SevenNet-l3i5 (machine-learned potential) gives perovskite KUO3 a softest optical mode frequency at q = 0 (negative if unstable) of 94.40 cm⁻¹. BEEF-vdW predicts that tetragonal NpAsTe [P4/nmm] has a magnetization M of 1.21 μB per atom.